{"formula": "Ge3≡Ge• dangling bond near the SiO₂/Ge(001) interface", "case": "1.0 Å into the Ge from interface 2, Fermi level at the VBM of Ge, against H₂ molecules", "xc": "HISS", "remark": "one site in one model; not checked against measurements", "formation energy starting from the H-saturated site, charge state q = +1 [eV]": 1.31, "formation energy starting from the H-saturated site, charge state q = 0 [eV]": 0.94, "formation energy starting from the H-saturated site, charge state q = -1 [eV]": 1.14}
{"formula": "(100) surface of HfF₄", "case": "ligand transfer F* + AlCl2(CH3) → Cl* + AlFCl(CH3), which hands Cl to a top Hf atom (originally bonded to 6 F), 1.52 nm^2 surface supercell", "xc": "r2SCAN+rVV10", "ΔE_ZPE for the forward barrier, taken from the beginning of the path [eV]": -0.01, "ZPVE correction to the saddle-point energy relative to isolated reactants [eV]": 0.05, "ΔZPE_ads (before reaction) [eV]": 0.07, "zero-point energy correction to the reaction energy, from separated reactants to separated products [eV]": 0.00}
{"formula": "amorphous In-Ga oxide (In:Ga = 2:1)", "case": "O atom (bonded to 1 In and 2 Ga; 2.73 Å from the defect) at an O vacancy with one H 4.4 Å away (charge +1; as H on metal; the missing O was bonded to 1 In and 2 Ga; the metals nearest to the vacant site are Ga at 2.1 Å, Ga at 2.5 Å, In at 2.7 Å, In at 3.1 Å and Ga at 3.2 Å)", "xc": "DFT-r2SCAN", "remark": "such values missed their lab check; a learned potential made the glass", "¹⁷O NMR quadrupolar coupling parameter C_Q [MHz]": 4.53, "EFG tensor asymmetry": 0.44}
{"formula": "BiSbTe3", "sg": "P2/m", "case": "interstitial Mn, an ordered alloy, with the pure elements as reservoirs", "xc": "rev-vdW-DF2 with HSE06 band edges", "remark": "an unsure finite-size correction; a lower state may be missing; not checked against measurements", "formation energy ΔEf with the Fermi level at the center of the bandgap [eV]": 0.56, "most stable charge state with the Fermi level at midgap [e]": 2}
{"formula": "MgO (magnesium monoxide)", "case": "V_O-S_O associate, lowest-energy state along the hop path", "xc": "DFT-PBEsol", "remark": "a rival form or path lies close; not checked against measurements", "minimum principal component of the elastic dipole tensor for q = 0 (positive = expansive) [eV]": 17.7, "intermediate principal elastic dipole component, charge 0 (sign convention: positive = expansive) [eV]": 18.7, "P1 in the 0 charge state (elastic dipole principal values ordered P1 ≥ P2 ≥ P3, positive for dilatation of the crystal) [eV]": 19.3}
{"formula": "rhombohedral lanthanum aluminium oxide", "case": "Be_La center", "xc": "DFT-HSE06", "remark": "a further charge may be stable; not checked against measurements", "most positive thermodynamically stable charge state [e]": 1, "q_min (lowest stable charge state) [e]": -1}
{"formula": "(110) face of GaAs with no preadsorbed species", "case": "etch step *GaBr + Br2(g) → *GaBr-Br + Br (on 1 As), where Br is shared with Ga (Br2 splitting its Br-Br bond; once the site has reacted with 1 Br2), supercell cross-section 1.35 nm²", "xc": "HSE06-D3(BJ)//r2SCAN+rVV10", "remark": "not checked against measurements; a barrierless path may exist; a higher saddle may lie on the way; a lower path may exist; the molecule first splits at other atoms; the saddle covers only a later part of the step", "barrier height above the first point on the reaction path [eV]": 0.85, "TS energy relative to isolated reactants [eV]": -1.54}
{"formula": "Ge_3≡Ge• + OH near the GeO₂/Ge(001) interface", "case": "at a depth of 0.8 Å in the Ge from interface 1", "xc": "DFT-r2SCAN", "remark": "one site in one model; the site was built around H, so may be tight; a lower structure may be missing; not checked against measurements", "OH binding energy (positive = bound) vs. the free radical, charge state 0 before and after [eV]": 3.53, "Eb (positive = bound) vs. free OH radical, EF = E_VBM of Ge [eV]": 3.39, "Eb (>0 bound, free OH radical reference) at midgap EF of Ge [eV]": 3.26, "OH binding energy vs. the free radical, positive when bound, EF at the Ge CBM [eV]": 3.12}